| formula | case | method | remark | result |
|---|---|---|---|---|
| the aqueous oxidation of the Ge-H bond of GeH(GeH3)2-H (a cluster model of germanium) by H2O2 | 3 further explicit waters, etchant at 1 mol/L, one-step oxidation | ωB97M-V/C-PCM//B3LYP-D4 | this method missed its lab check | Gibbs free energy of association of the separated reactants into the reactant complex at 25 °C 42.7 kJ/mol; G_rel of the product complex (25 °C, reference: infinitely separated reactants) -321.5 kJ/mol |
| the aqueous cleavage of the Ge-O bond of Ge(OH)3-OSiH3 (a cluster model of SiGe's oxide) by acid hydrolysis with H3O⁺ | 3 further explicit waters, etchant at 1 mol/L, associative path | DLPNO-CCSD(T)/CBS//B3LYP-D4 plus ωB97M-V/SMD solvation | this method missed its lab check; probably too high, as the hydronium must stay beside the bond | Gibbs free energy of association of the separated reactants into the reactant complex at 25 °C 32.2 kJ/mol; Gibbs free energy change at 25 °C from the separated reactants to transition state 1 (Ge-O bond-forming step) 56.2 kJ/mol; Gibbs free energy at 25 °C of adduct intermediate Int1 referenced to the infinitely separated reactants 59.6 kJ/mol; relative free energy at 25 °C of the adduct formed as the second intermediate, with the sum of the isolated reactants set to zero 68.8 kJ/mol; G_rel of the 3rd TS (Ge–O bond scission with H transfer, T = 25 °C, zero at isolated reactants) 68.7 kJ/mol; G_rel of the product complex (25 °C, reference: infinitely separated reactants) 50.2 kJ/mol |
| HCl-induced splitting of GeH₂(SiH₃)-OH (SiGe model cluster) at its Ge–O bond under aqueous conditions | with 3 extra water molecules treated explicitly, 1 mol L⁻¹ preassembled etchant, via an associative pathway | ωB97M-V/C-PCM//B3LYP-D4 | this method missed its lab check | Gibbs free energy of association of the separated reactants into the reactant complex at 25 °C 6.2 kJ/mol; free energy of TS1 with respect to the isolated reactants at 25 °C (Ge–Cl formation with 2 H transfers) 22.1 kJ/mol; Gibbs energy of the addition intermediate at 25 °C measured from the isolated reactants -12.4 kJ/mol; G_rel of the product complex (25 °C, reference: infinitely separated reactants) -14.6 kJ/mol |
| aqueous Si–O hydrolysis (cluster: SiF₃-OSi(OH)₂F, model for: SiO₂, reagent: H2O, assisting species: H₃PO₄) | plus 3 explicit H2O, etchant conc. 1 M, proceeding associatively | ωB97M-V/SMD//B3LYP-D4 | this method missed its lab check | Gibbs free energy of association of the separated reactants into the reactant complex at 25 °C 5.6 kJ/mol; Gibbs free energy at 25 °C of adduct intermediate Int1 referenced to the infinitely separated reactants 16.0 kJ/mol; G_rel of the 2nd TS (H transfer, 25 °C, reference: reactants at infinite separation) 27.6 kJ/mol; relative free energy at 25 °C of the adduct formed as the second intermediate, with the sum of the isolated reactants set to zero 14.9 kJ/mol; G_rel of the 3rd TS (Si–O bond scission with H transfer, T = 25 °C, zero at isolated reactants) 36.7 kJ/mol; G_rel of the product complex (25 °C, reference: infinitely separated reactants) 28.1 kJ/mol |
| aqueous Si–Si bond cleavage in Si(OH)₃-SiH₃ (a cluster model of silicon) by H2O with the assistance of HF | plus 3 explicit H2O, etchant conc. 1 M, proceeding associatively | LC-ωPBE-D3(BJ)/SMD//B3LYP-D4 | this method missed its lab check | Gibbs free energy of association of the separated reactants into the reactant complex at 25 °C 23.7 kJ/mol; Gibbs energy of the addition intermediate at 25 °C measured from the isolated reactants 69.8 kJ/mol; Gibbs free energy of TS2 (Si–Si cleavage with 5 H transfers) relative to the separated reactants at 25 °C 120.0 kJ/mol; G_rel of the product complex (25 °C, reference: infinitely separated reactants) -80.1 kJ/mol |
| the aqueous cleavage of the Sc-N bond of Sc(OH)2(H2O)-NHSc(OH)2(H2O) (a cluster model of ScN) by HF | 3 further explicit waters, etchant at 1 mol/L, a path on which the metal first binds the new group | LC-ωPBE-D3(BJ)/SMD//B3LYP-D4 | this method missed its lab check; includes the metal's uptake of water; the metal may hold too few waters; forms with a further bridge, which can be much lower, were left out | Gibbs free energy of association of the separated reactants into the reactant complex at 25 °C -86.1 kJ/mol; Gibbs free energy change at 25 °C from the separated reactants to transition state 1 (Sc-F bond-forming step) -43.6 kJ/mol; ΔG(INT) relative to isolated reactants (bond unbroken, new metal-bound group other than H₂O, T = 25 °C) -106.4 kJ/mol; Gibbs free energy of TS2 (Sc–N bond cleavage with H transfer) relative to the separated reactants at 25 °C -44.1 kJ/mol; G_rel of the product complex (25 °C, reference: infinitely separated reactants) -142.8 kJ/mol |
| Si–H bond rupture in aqueous medium with F⁻ as the etching species (SiGeSn represented by the cluster Si(SiH₃)(SnH₃)(OH)–H) | 3 further explicit waters, etchant at 1 mol/L | ωB97M-V/C-PCM//B3LYP-D4 | this method missed its lab check | Gibbs free energy of association of the separated reactants into the reactant complex at 25 °C 24.2 kJ/mol; G_rel of the product complex (25 °C, reference: infinitely separated reactants) -44.7 kJ/mol |
| HF-induced splitting of SiH₂(OH)-GeH₃ (SiGe model cluster) at its Si–Ge bond under aqueous conditions | plus 3 explicit H2O, etchant conc. 1 M, proceeding associatively | ωB97M-V/C-PCM//B3LYP-D4 | this method missed its lab check | Gibbs free energy of association of the separated reactants into the reactant complex at 25 °C 23.2 kJ/mol; Gibbs free energy at 25 °C of adduct intermediate Int1 referenced to the infinitely separated reactants 63.6 kJ/mol; relative free energy of TS2 at 25 °C (Si-Ge cleavage, separated reactants taken as zero) 69.6 kJ/mol; Gibbs free energy change at 25 °C from the separated reactants to the second intermediate, with the bond broken and a new group bonded to the central atom 60.6 kJ/mol; G_rel of the product complex (25 °C, reference: infinitely separated reactants) -87.3 kJ/mol |
| aqueous cleavage of the Si-N bond of Si(NH2)3-N(SiH3)2 (a cluster model of silicon nitride) by acetic acid | plus 3 explicit H2O, etchant conc. 1 M, proceeding associatively | r²SCAN-D4/SMD//B3LYP-D4 | this method missed its lab check | Gibbs free energy of association of the separated reactants into the reactant complex at 25 °C -2.3 kJ/mol; Gibbs free energy change at 25 °C from the separated reactants to transition state 1 (Si-O bond-forming step) 42.2 kJ/mol; Gibbs free energy at 25 °C of adduct intermediate Int1 referenced to the infinitely separated reactants 0.6 kJ/mol; ΔG‡ of TS2 (3 H transfers) measured from the separated reactants at 25 °C 31.1 kJ/mol; relative free energy at 25 °C of the adduct formed as the second intermediate, with the sum of the isolated reactants set to zero -53.7 kJ/mol; ΔG‡ for Si-O bond formation via TS3 measured from the separated reactants at 25 °C -2.4 kJ/mol |
| the aqueous cleavage of the As-O bond of As(OH)2-OAs(OH)2 (a cluster model of the native oxide of a III-V compound of As) by F⁻ | 3 further explicit waters, etchant at 1 mol/L, associative path | LC-ωPBE-D3(BJ)/SMD//B3LYP-D4 | this method missed its lab check | Gibbs free energy of association of the separated reactants into the reactant complex at 25 °C 18.1 kJ/mol; Gibbs energy of the addition intermediate at 25 °C measured from the isolated reactants 61.8 kJ/mol; relative free energy of TS2 at 25 °C (As-O cleavage, separated reactants taken as zero) 67.7 kJ/mol; G_rel of the product complex (25 °C, reference: infinitely separated reactants) 39.7 kJ/mol |
| HF-induced splitting of Ga(OH)₂(H₂O)-PH₂ (GaP model cluster) at its Ga–P bond under aqueous conditions | extra explicit waters: 2, etchant: 1 M, path: new group binds to the metal first | LC-ωPBE-D3(BJ)/SMD//B3LYP-D4 | this method missed its lab check; includes the metal's uptake of water; the metal may hold too few waters | Gibbs free energy of association of the separated reactants into the reactant complex at 25 °C -7.7 kJ/mol; Gibbs energy of the first transition state relative to the separated reactants (Ga-F forms, Ga-O breaks and 2 H transfers, 25 °C) 31.9 kJ/mol; free-energy difference at 25 °C (first intermediate, with the bond intact and a non-water entering group attached to the metal, minus separated reactants) -21.1 kJ/mol; G_rel of the 2nd TS (H transfer, 25 °C, reference: reactants at infinite separation) 32.9 kJ/mol; Gibbs free energy of the second intermediate (bond intact, new non-water ligand on the metal) relative to the separated reactants at 25 °C -11.8 kJ/mol; G_rel of the product complex (25 °C, reference: infinitely separated reactants) -28.2 kJ/mol |
| HBr-induced splitting of Ga(OH)₂(H₂O)-AsH₂ (GaAs model cluster) at its Ga–As bond under aqueous conditions | 3 more waters included explicitly, 1 mol dm⁻³ etchant with its components already associated, metal first takes up the new ligand | LC-ωPBE-D3(BJ)/SMD//B3LYP-D4 | this method missed its lab check; includes the metal's uptake of water; the metal may hold too few waters | Gibbs free energy of association of the separated reactants into the reactant complex at 25 °C -23.1 kJ/mol; Gibbs free energy change at 25 °C from the separated reactants to transition state 1 (Ga-Br bond-forming step) -9.4 kJ/mol; free-energy difference at 25 °C (first intermediate, with the bond intact and a non-water entering group attached to the metal, minus separated reactants) -46.8 kJ/mol; G_rel of the 2nd TS (H transfer, 25 °C, reference: reactants at infinite separation) 18.5 kJ/mol; Gibbs free energy of the second intermediate (bond intact, new non-water ligand on the metal) relative to the separated reactants at 25 °C -21.6 kJ/mol; G_rel of the product complex (25 °C, reference: infinitely separated reactants) -34.2 kJ/mol |